crystal; case; functional; remark; reactant adsorption energy (negative if bound) [eV]; E_rxn at the most stable site found (separated products vs. separated reactants) [eV]
silanol-terminated SiO2(101) in the α-cristobalite structure, αOH = 4.9 OH/nm² (single silanols only); "reaction O-Zr(C5H5)(NMe2)2* + NH3 → O-Zr(C5H5)(NH2)(NMe2)* + HNMe2 (co-reactant's ligand exchange; following O-H* + ZrCp(NMe2)3 → O-Zr(C5H5)(NMe2)2* + HNMe2; the grafted Zr is bonded to one O of the surface), surface cell area 1.63 nm²"; r²SCAN+rVV10; not checked against measurements; -0.70; 0.12